Computed values

HISS predicts that a slab cut parallel to the (100) plane of Sc₂ZrIn (~13 Å thick ({110} of the parent tetragonal lattice), outermost Sc replaced by Ti) has a work function of 3.77 eV.
DFT (PBEsol) predicts that the (010) facet of InGa₂PSb₂ (Cm) (6.4 Å thick) has a surface energy of 0.56 J/m2.
DFT (PBEsol) gives the (101̄0) facet of PrCd₂ (P6/mmm) (8.8 Å thick) a surface energy of 1.21 J/m2.
MACE-MPA-0 (machine-learned potential) gives a neutral Cu-on-Ag antisite defect (Cu_Ag) (site 1 of 3) in AgCu₂ (Cm) (36-atom cell, Cu-rich growth conditions) a defect formation energy of 0.32 eV.
DFT (r2SCAN) gives the (010) facet of CaPtPdGa₅ (Imm2) (11.0 Å thick) a calculated band gap of 0.00 eV.
r²SCAN+SOC gives the (110) facet of MoPt₂Cu (P4/mmm) (7.8 Å thick) a work function of 4.90 eV.
MS0 gives the (001) surface of Bi2SSe2 (Pnma) (17.3 Å film) an ionization energy of 5.41 eV.
hybrid DFT (HSE06) predicts that a S-on-O substitution (S_O) (site 2 of 7) in BaCdP₂O₇ (P1̄) (on 1 of 28 sublattice sites) has a lattice constant a of 5.786 Å, a lattice constant b of 7.137 Å, a lattice constant c of 7.749 Å, a mean distance from the doped site to its nearest neighbour of 2.032 Å and a change in volume per atom of 3.162 %.
HISS predicts that the (10-10) surface of BaRh2In (P63/mmc) (12.0 Å film) has a density of states within about 0.2 eV of the Fermi level of 0.191 states/eV per atom.
DFT (PBEsol) predicts that a neutral Ir vacancy defect (Vac_Ir) in La₃IrAu (Cmcm) (30-atom simulation cell) has a density of states within about 0.4 eV of the Fermi level of 1.093 states/eV per atom.
DFT (r2SCAN) gives MgCdZnSe3 (Cm) a lattice constant a of 13.87 Å, a lattice constant b of 4.167 Å and a lattice constant c of 5.931 Å.
DFT (r2SCAN) predicts that the (110) facet of Ti₅In₄ (I4/mmm) (7.1 Å thick) has a mean distance to the nearest neighbour of 2.872 Å, a distance between the film's outermost nuclei of 5.417 Å and a shortest distance between two atoms of 2.820 Å.
optPBE-vdW gives the (112̄0) facet of LaFe₂Si (R3̄m) (4.0 Å thick) a work function of 3.78 eV.
DFT (PBEsol) predicts that an In-on-Si substitution (In_Si) in TiIrCoSi (F4̄3m) (on 1 of 8 sublattice sites) (remark: not the ground state) has a density of states within about 0.4 eV of the Fermi level of 0.484 states/eV per atom, a spin polarisation near the Fermi level of 9.54 %, a net spin moment of the cell of 14.98 μB and a largest spin moment on one atom of 1.412 μB.
PET-MAD-S 1.6 (machine-learned potential) gives Ru₃Pd₄ (C2/m) an energy of formation of 0.14 eV/atom.
vdW-DF2 gives the (100) surface of WCoNi2 (I4/mmm) (3.5 Å film) a work function of 4.45 eV.
PBEsol+DMFT predicts that VN (I4₁md) has a largest lasting moment of a d shell in the paramagnet of 0.000 μB and a largest instantaneous moment of a d shell of 1.669 μB.
MACE-MPA-0 (machine-learned potential) predicts that Nb4VW3 (Cmmm) has a shear modulus (Hill average) of 71.56 GPa, a Young's modulus (Hill average) of 195.1 GPa, a highest zone-centre vibration of the computed cell of 258.3 cm⁻¹, an energy of mixing from V5W3 and Nb5W3 in the Cmmm structure of 23.75 meV/atom, a Poisson's ratio (Hill average) of 0.363 and a longitudinal speed of sound in a polycrystal of 5.256 km/s.
DFT (LDA) gives Ba₄CuAu₂Zn (Cm) (remark: doubtful: it includes the strain energy of another functional's geometry) an energy of mixing from Ba4Au3Zn and Ba4Cu3Zn in the Pmm2 structure of 0.161 meV/atom.
hybrid DFT (HSE06) gives a neutral Ba vacancy defect (Vac_Ba) (next to 1 Ag and 2 Rh) in Ba₈Rh₃Ag (R3̄m) (24-atom simulation cell) a density of states within about 0.4 eV of the Fermi level of 0.578 states/eV per atom.
MACE-MPA-0 (machine-learned potential) gives Li substituting for Cu in BaCu2Si (R-3m) (1 in 16) a substitution energy of 0.08 eV.
hybrid DFT (HSE06) predicts that an In-on-Ni substitution (In_Ni) in spinel Ni₂GeO₄ (on 1 of 8 sublattice sites) (remark: doubtful: the moment doesn't fit the electron count, so bands are partly filled on this k-mesh) has a calculated widest gap near the Fermi level of 3.060 eV, a calculated gap between filled and empty levels of 0.000 eV, a net spin moment of the cell of 13.5 μB and a largest spin moment on one atom of 1.713 μB.
HSEsol predicts that the (100) surface of Zr3Ni (Cmcm) (8.0 Å film) has a calculated band gap of 0.00 eV.
TM predicts that Hf₃TiIr₂Al₁₆ (I4mm) (remark: doubtful: it includes the strain energy of another functional's geometry) has an energy of mixing from Hf2IrAl8 and Ti2IrAl8 in the P4/mmm structure of 1.958 meV/atom.
DFT (PBEsol) gives a neutral Si vacancy defect (Vac_Si) in Ge₅Si₂C (Cmm2) (32-atom supercell, referenced to the pure elements) a defect formation energy of 1.58 eV.
r²SCAN+rVV10 predicts that a neutral In vacancy in Ni6In2C (Fm-3m) (36-atom cell) has a density of states within about 0.4 eV of the Fermi level of 0.480 states/eV per atom.
hybrid DFT (HSE06) predicts that VPd₃ (P6₃/mmc) (remark: doubtful: the cells may be in different spin or electronic states, so their differences needn't come from the stated change) has a net moment of 0.49 μB/atom.
DFT (PBEsol) predicts that Ru₅Ni₂Al₇ (P4/mmm) has an elastic constant C33 of 337.8 GPa, an elastic constant C44 of 120.9 GPa and a Poisson's ratio (Hill average) of 0.271.
mBEEF gives Y₅Ge₆ (Cmmm) (remark: doubtful: it includes the strain energy of another functional's geometry) an energy of formation of -0.83 eV/atom.
rVV10 gives a sheet of In2Po5 (C2/m) (1 layer) a calculated band gap of 0.53 eV.
DFT (r2SCAN) gives the (112̄0) facet of La₂CoNiO₆ (R3̄) (8.1 Å thick) a work function of 5.06 eV.
hybrid DFT (HSE06) predicts that In₂GeS (I4̄2d) has a calculated smallest direct gap of 0.605 eV.